Simulation summary

According to HSE06, an O vacancy holding two H in amorphous Ga-Zn oxide (Ga:Zn = 5:1) (mean over sites) (remark: a learned potential made the glass; not checked against measurements) has a minimum single-hop migration barrier of H among metal sites, q = 0 of 0.90 eV, a lowest single-step Ea (2 M–H → M–H + O–H, q = 0) of 1.47 eV and a lowest single-step barrier for H₂ formation from two metal-bound H atoms in charge state 0 of 1.48 eV. According to scalar-relativistic PBE0, an isolated pair of neutral Kr and Tl atoms (lowest electronic state found, relative to the separate atoms) (remark: not checked against measurements; lacks spin-orbit coupling, which matters here) has an interaction potential at an internuclear distance of 1.1 Å of 169.4 eV, an interaction potential at an internuclear distance of 1.2 Å of 112.6 eV, an interaction potential at an internuclear distance of 1.3 Å of 76.29 eV, an interaction potential at an internuclear distance of 1.4 Å of 52.46 eV, an interaction potential at an internuclear distance of 1.5 Å of 36.46 eV and an interaction potential at an internuclear distance of 1.6 Å of 25.55 eV. At the r2SCAN level, a Ga atom (bonded to 4 O; 3.34 Å from the defect) at interstitial H (charge -1; as H on metal; nearest metals Zn at 1.7 Å, Zn at 1.9 Å, Zn at 2.3 Å, Zn at 2.8 Å and Zn at 3.0 Å) in amorphous gallium zinc oxide with an atomic Ga:Zn ratio of 1:1 (remark: such values missed their lab check; a learned potential made the glass; usually not the lowest form at this charge; includes a lasting rearrangement of the glass) shows a ⁷¹Ga quadrupole coupling constant (C_Q) of 8.5 MHz and an EFG asymmetry parameter η of 0.51. According to HSE06, a Ga dangling bond (backed by three As) with Si in place of the Ga near the interface of Al2O3 on In0.5Ga0.5As(110) (0.8 Å into the In0.5Ga0.5As from interface 2, the lower (110) face of In0.5Ga0.5As against Al2O3) (remark: one site in one model; a hybrid's energy for a metal is a doubtful reference; not checked against measurements) has a passivation reaction energy (negative if exothermic) exchanging atoms with Si and α-Ga (Fermi level at mid-gap of In0.5Ga0.5As) of 1.33 eV. At the PBE0-D3(BJ)/SMD//B3LYP-D4 with 12 explicit outer waters level, the aqueous equilibrium [GeF2(OH)4]²⁻ + HF ⇌ [GeF3(OH)3]²⁻ + H2O (remark: not checked against measurements, and ωB97M-V/SMD's mean absolute error on binding constants is 1.8 log units) shows a log10(Keq) at T = 25 °C of 5.8. According to ωB97M-V//ωB97X-D3(BJ), CoCl₂(AsH₃)⁺ → Cl⁺ + CoCl(AsH₃) in the gas phase (remark: not checked against measurements; a ground state's spin is unsure) has a ΔE_diss(0 K) of 7.16 eV. At the PBEsol ΔSCF on r²SCAN+rVV10 geometries level, a C atom (bonded to 3 C and Ru; one of 2 alike) of intact adsorbed tricarbonyl(2,3-dimethylbutadiene)ruthenium on bare TiN(100) (coverage 0.86 per nm²) (remark: its lab check passed, but had no case like this; a charge-transfer final state, so the main line may lie higher) shows an EB(C 1s) (EF = 0, calibrated to one experimental line) of 285.48 eV. According to transition-state theory on HSE06-D3(BJ)//r²SCAN+rVV10, the reaction [C6H5N]H* + Mo(NMe2)4 → [C6H5N]Mo(NMe2)3* + HNMe2 (Mo(NMe2)4 = tetrakis(dimethylamido)molybdenum) at a full inhibitor layer of aniline (bound by aniline + OH* → C6H6N* + H2O; 4.5 per nm²) on amorphous Al₂O₃ with 7.2×10¹⁴ OH/cm² (1.11 nm² cell, gas at 10 Pa) (remark: not checked against measurements; from a constrained structure, not a true saddle; one patch of a glass that a learned potential made; the slab has a lower form; with estimated vibrations) has an activation energy of the reaction from the adsorbed state, from the local Arrhenius slope at 250 °C of 6.50 eV, a base-10 logarithm of the unimolecular rate constant from the adsorbed state in s⁻¹ at 250 °C of -53.2 and a decadic logarithm of the reaction probability per incident molecule at 250 °C of -66.1. According to LAK on r²SCAN geometries, an O atom (neighbours Ga at 1.79 Å (which has 3 O), In at 2.12 Å (5 O), In at 2.22 Å (7 O); 2.72 Å from the defect) at an O vacancy (charge +1; the missing O was bonded to 2 Ga; nearest metals Ga at 1.7 Å, Ga at 1.9 Å, Ga at 2.6 Å, In at 3.3 Å and In at 3.6 Å) in amorphous indium gallium oxide with an atomic In:Ga ratio of 1:2 (remark: not checked against measurements; a learned potential made the glass; this form is never the stable one in HSE06) has an oxygen-17 isotropic hyperfine coupling (HFC) of -49.1 MHz, a principal ¹⁷O hyperfine coupling constant of smallest magnitude of -34.5 MHz, a ¹⁷O hyperfine tensor eigenvalue of second-largest magnitude of -34.7 MHz and a principal ¹⁷O hyperfine coupling constant of largest magnitude of -78.1 MHz. At the r²SCAN+rVV10 level, a C atom (in C9H27N3Sn; bonded to 3 H and N; one of 6 alike) of reacted Sn(iPr)(NMe2)3 (turned into C9H27N3Sn (with H2 from the slab, on O)) on α-cristobalite SiO₂ (101) with silanol number αOH = 4.9 nm⁻² (single silanols) (coverage 0.61 per nm²) (remark: other products may be lower) shows a shortest C-H bond distance of 1.09 Å, a maximum bond distance r_max(C–H) of 1.10 Å, a C–N bond length of 1.45 Å and a vertical position with respect to the top non-H surface atom prior to adsorption of 4.8 Å. According to r²SCAN+rVV10, wz-GaN alloyed with As at an anion fraction of 8.33% (stress-free, Ga48N44As4 cell) has an average Born effective charge of Ga perpendicular to the c axis of 2.65 e, an average Born effective charge of Ga along the c axis of 2.84 e, an average Born effective charge of N perpendicular to the c axis of -2.76 e, an average Born effective charge of N along the c axis of -2.90 e, an average Born effective charge of As perpendicular to the c axis of -1.48 e and an average Born effective charge of As along the c axis of -2.12 e. According to LAK on r²SCAN geometries, an In atom (with a share of the trapped electrons; neighbours O at 2.08, 2.10 and 2.36 Å; nearest metal Zn at 2.93 Å; 3.27 Å from the defect) at an O vacancy holding one H (charge -1; as H on metal; the missing O was bonded to 2 In, 1 Ga and 1 Zn; nearest metals Zn at 1.6 Å, Ga at 2.2 Å, In at 2.4 Å, Ga at 3.1 Å and In at 3.3 Å) in a-InGaZnO₄ (remark: such values missed their lab check, which had only other elements; a learned potential made the glass; metals trap two of the electrons, and in HSE06 such forms are almost never as stable as charge +1) has a C_Q(¹¹⁵In) of 468 MHz and an EFG asymmetry parameter η of 0.43. According to LAK on r²SCAN geometries, an In atom (bonded to 5 O; 2.51 Å from the defect) at an O vacancy holding one H (charge +1; as H on metal; the missing O was bonded to 3 In and 1 Zn; nearest metals In at 2.0 Å, In at 2.3 Å, In at 2.5 Å, Zn at 2.6 Å and Zn at 2.6 Å) in amorphous indium zinc oxide with an atomic In:Zn ratio of 1:1 (remark: such values missed their lab check, which had only other elements; a learned potential made the glass) has a C_Q(¹¹⁵In) of 197 MHz. According to r²SCAN+rVV10, EtNH2 adsorbed on bare Ir(111) (coverage 0.98 per nm², intact) has a substrate deformation energy E_def,sub of 0.07 eV, an adsorbate deformation energy of 0.03 eV, an interaction energy between the distorted adsorbate and distorted surface of -1.83 eV and a nonlocal dispersion contribution to the adsorption energy of -0.35 eV. According to ωB97X-D3(BJ), gaseous InMe3⁻ (doublet, anion of: trimethylindium (TMIn)) has an In–C distance (center to ligand) of 2.229 Å and a C-In-C bond angle of 108 °. At the r²SCAN ΔSCF on r²SCAN+rVV10 geometries level, a surface N atom (bonded to H and 3 Al; level with the adsorbate-free surface's top heavy atom) beside reacted iPrOH (split into C3H7O (on Al) and H (on N)) on bare AlN(10-10) (coverage 1.08 per nm²) (remark: its lab check passed, but had no case like this; other products may be lower) shows a N 1s binding energy (referenced to the vacuum level of the adsorbate-free surface, calibrated to one measured line) of 402.16 eV, a N 1s relative binding energy (substrate line set to zero) of 1.05 eV, an initial-state contribution to the substrate-referenced nitrogen 1s binding-energy shift of 0.31 eV and a N 1s XPS shift due to final-state effects, measured from the substrate's own peak of 0.74 eV. At the r²SCAN+rVV10 level, Cl substituting for Sc at the coincidence interface of Al3Sc(111) with two sheets of graphene (most stable site, one solute atom per 0.87 nm², matched at 3:16 surface cells, rotated by 30°, graphene strained by 1.8% and 1.8%) (remark: an idealized interface, with no sites tried inside the graphene) shows a distance from the Cl solute to the nearest Al atom of 2.32 Å, a distance from the Cl solute to the nearest C atom of 2.95 Å, a net Bader charge of the Cl solute of -0.97 e and a Voronoi volume of the Cl solute of 24.0 Å^3. According to r2SCAN, Cu on Hf's site in monoclinic HfO2 (P21/c) (net spin 1 μB at charge -2 and 0 μB at charge -3) (remark: this method missed its lab check) has a (-2/-3) thermodynamic transition level above the valence band edge of 3.50 eV and a (-2/-3) thermodynamic transition level below the conduction band edge of 1.09 eV. At the DD-PBE0 level, N-doped amorphous In-Zn-O (one N_O, In:Zn = 1:3) (at an O site originally bonded to Zn at 1.93 Å, Zn at 2.02 Å, Zn at 2.03 Å, In at 2.11 Å) (remark: a learned potential made the glass; not checked against measurements, and a related check on crystals missed; a single hole may be bound too weakly; one site in one model) shows an effective electron correlation energy (U) of -0.13 eV. At the r2SCAN level, an O atom (bonded to 4 In; 2.91 Å from the defect) at interstitial H (charge -1; as a hydroxyl; nearest metals In at 2.6 Å, In at 2.6 Å, In at 2.6 Å, In at 2.8 Å and In at 3.1 Å) in amorphous indium gallium oxide with an atomic In:Ga ratio of 3:1 (remark: not checked against measurements; a learned potential made the glass; it may ionize in a larger cell; metals trap two of the electrons, and in HSE06 such forms are almost never as stable as charge +1; includes a lasting rearrangement of the glass; without the cell's charged background, about 0.2 eV higher per unit of positive charge; with the core hole its sign may differ) shows an initial-state O 1s binding energy relative to the average for oxygen in the defect-free film of -0.33 eV and an initial-state oxygen 1s core-electron binding energy minus that of the same atom without the defect of -0.24 eV. According to rev-vdW-DF2 with HSE06 band edges, arsenic-site copper in As₂Se₃ (#12) (on the 4i site with 6 Se neighbours at a mean 2.68 Å, with the pure elements as reservoirs) (remark: not checked against measurements) has a formation energy (EF = Eg/2) of 0.64 eV and an energetically most favorable charge state, Fermi level halfway between VBM and CBM of -1 e. According to PBEsol + dilute-defect thermodynamics, silicon on the tungsten site in WSi₂ (#139) (remark: not checked against measurements) has an E_f,eff (low T, stoichiometric composition) of 3.90 eV. According to scalar-relativistic Hartree-Fock, a neutral Ne atom interacting with a neutral Ba atom in vacuum (lowest electronic state found, head-on collision, by centre-of-mass energy) (remark: not checked against measurements) has a minimum interatomic separation R_min in a collision at 1 eV of 2.312 Å, a minimum interatomic separation R_min in a collision at 3 eV of 1.977 Å, a minimum interatomic separation R_min in a collision at 10 eV of 1.631 Å, a minimum interatomic separation R_min in a collision at 30 eV of 1.304 Å, a minimum interatomic separation R_min in a collision at 100 eV of 0.989 Å and a minimum interatomic separation R_min in a collision at 300 eV of 0.756 Å. According to r²SCAN-D4//ωB97X-D3(BJ), the gas-phase ion-pair formation e⁻ + IrCp(CO)2 → Ir(CO)2⁻ + Cp⁺ + e⁻ (remark: not checked against measurements) has a thermodynamic threshold (T = 0 K) of 10.02 eV.